GeSi13 (R3), neutral H interstitial, 28-atom cell, Si-rich; GGA-PBEsol; formation enthalpy 1.35 eV
Ti5GaSi2 (I4/mcm), neutral Ga vacancy, 32-atom cell, from the pure elements; SevenNet-0 (machine-learned potential); formation enthalpy 2.88 eV
SrMoNiP2 (I-4m2), neutral P vacancy, 25-atom cell, from the pure elements; rev-vdW-DF2 (remark: doubtful: it includes the strain energy of another functional's geometry); formation enthalpy 3.69 eV
GaAlSb2 (R3m), neutral Sb vacancy (next to 4 Al), 32-atom cell, from the pure elements; DFT-LDA; formation enthalpy 3.44 eV
Cs2SrCdCl6 (Fm-3m), neutral Cl vacancy, 30-atom cell, from the pure elements; vdW-DF2 (remark: doubtful: it includes the strain energy of another functional's geometry); formation enthalpy 3.77 eV
Ba2IrCu (R3m), neutral Ir vacancy, 28-atom cell, from the pure elements; r²SCAN; formation enthalpy 0.81 eV
FrRb2Ag3Sb2 (R-3m), neutral Rb-on-Ag antisite, 32-atom cell, from the pure elements; r²SCAN; formation enthalpy 0.87 eV
Cd4Hg2Se5Te (No. 8), neutral Te-on-Se antisite (site 5 of 5), 36-atom host supercell, chemical potentials taken from the elemental phases; GGA-PBEsol; formation enthalpy 0.38 eV
AlNi (No. 164), neutral Al-on-Ni antisite (next to 3 Al and 9 Ni), 54-atom cell, Al-rich growth conditions; r²SCAN (remark: doubtful: the cells may be in different spin or electronic states, so their differences needn't come from the stated change); formation enthalpy -1.68 eV
Al3In4Sb7 (No. 8), neutral Al monovacancy (site 1 of 3), 42-atom host supercell, chemical potentials taken from the elemental phases; mBEEF (remark: doubtful: it includes the strain energy of another functional's geometry); formation enthalpy 3.02 eV
C2N3Nb2Ta3 (No. 156), neutral C-on-N antisite (next to 6 Nb), 40-atom host supercell, chemical potentials taken from the elemental phases; HSE (remark: doubtful: it includes the strain energy of another functional's geometry); formation enthalpy 2.13 eV
AgCu3P4Sr2 (No. 115), neutral Cu monovacancy (4-fold site), 30-atom host supercell, chemical potentials taken from the elemental phases; r²SCAN; formation enthalpy 0.61 eV
AgBiO8W2 (No. 12), neutral interstitial H atom, 24-atom host supercell, chemical potentials taken from the elemental phases; r²SCAN; formation enthalpy 0.59 eV
In4Al2N5As (Cm), neutral Al vacancy (4-fold site), 36-atom cell, from the pure elements; r2SCAN+rVV10; formation enthalpy 6.77 eV
CuIr2Sc3 (No. 65), neutral Sc monovacancy (14-fold site), 24-atom host supercell, chemical potentials taken from the elemental phases; r2SCAN+SOC (remark: doubtful: it includes the strain energy of another functional's geometry); formation enthalpy 3.73 eV
SrRhGa3 (I4mm), neutral Rh vacancy, 25-atom cell, from the pure elements; DFT-LDA (remark: doubtful: it includes the strain energy of another functional's geometry); formation enthalpy 1.81 eV
TiNi2Ga (P4/mmm), neutral Ga-on-Ni antisite, 32-atom cell, from the pure elements; HSE (remark: doubtful: it includes the strain energy of another functional's geometry); formation enthalpy 0.57 eV
Co2GeLa5 (No. 69), neutral La monovacancy (14-fold site), 32-atom host supercell, chemical potentials taken from the elemental phases; r2SCAN+rVV10; formation enthalpy 0.91 eV
Co2Ga2IrMn2Pt (No. 115), neutral Ga-on-Mn antisite, 32-atom host supercell, chemical potentials taken from the elemental phases; r²SCAN; formation enthalpy 0.33 eV
Al3Cu7Ru2 (No. 156), neutral Al-on-Ru antisite (next to 4 Al, 9 Cu and 1 Ru), 36-atom host supercell, chemical potentials taken from the elemental phases; PET-OMat-S (machine-learned potential); formation enthalpy -1.28 eV
ordered Rb0.5Na0.5MgP (No. 99), neutral P monovacancy (site 1 of 2), 24-atom host supercell, chemical potentials taken from the elemental phases; HSE (remark: doubtful: it includes the strain energy of another functional's geometry); formation enthalpy 3.64 eV
AgCsMgS2 (No. 67), neutral S-on-Ag antisite, 30-atom host supercell, chemical potentials taken from the elemental phases; r²SCAN; formation enthalpy 1.39 eV
ordered NbAs0.125P0.875 (No. 35), neutral As-on-Nb antisite (site 2 of 5), 32-atom host supercell, chemical potentials taken from the elemental phases; OFR2 (remark: doubtful: it includes the strain energy of another functional's geometry); formation enthalpy 4.49 eV
ordered In0.375Ga0.625Se0.75S0.25 (No. 156), neutral S-on-Se antisite (site 1 of 6), 48-atom host supercell, chemical potentials taken from the elemental phases; optB88-vdW (remark: doubtful: it includes the strain energy of another functional's geometry); formation enthalpy -0.48 eV
Mo4TaW3 (No. 47), neutral Ta monovacancy, 32-atom host supercell, chemical potentials taken from the elemental phases; r2SCAN+SOC; formation enthalpy 4.65 eV
AgAu4Nb (No. 123), neutral Au monovacancy (next to 8 Au and 4 Nb), 24-atom host supercell, chemical potentials taken from the elemental phases; HSE (remark: doubtful: it includes the strain energy of another functional's geometry); formation enthalpy 1.73 eV
Sr3RuO6 (R-3), neutral O vacancy (site 2 of 2), 40-atom cell, from the pure elements; AM05 (remark: doubtful: it includes the strain energy of another functional's geometry); formation enthalpy 2.54 eV
ordered ZnSe0.25Te0.75 (No. 156), neutral Zn monovacancy (site 3 of 4), 32-atom host supercell, chemical potentials taken from the elemental phases; GGA-PBEsol (remark: doubtful); formation enthalpy 1.99 eV
Hf3ZrC2N2 (R3m), neutral Hf vacancy (site 3 of 3), 32-atom cell, from the pure elements; DFT-LDA (remark: doubtful: it includes the strain energy of another functional's geometry); formation enthalpy 6.42 eV
angelellite (As2Fe4O11) (No. 2), neutral O monovacancy (site 2 of 6), 34-atom host supercell, chemical potentials taken from the elemental phases; r²SCAN (remark: not the ground state); formation enthalpy 2.47 eV
CsK2O2Rh (No. 139), neutral K monovacancy, 30-atom host supercell, chemical potentials taken from the elemental phases; r2SCAN+D3(BJ)-ATM; formation enthalpy 2.19 eV
Ba8La (No. 139), neutral Ba monovacancy (next to 11 Ba and 1 La), 27-atom cell, La-rich growth conditions; HSE (remark: doubtful: it includes the strain energy of another functional's geometry); formation enthalpy 1.13 eV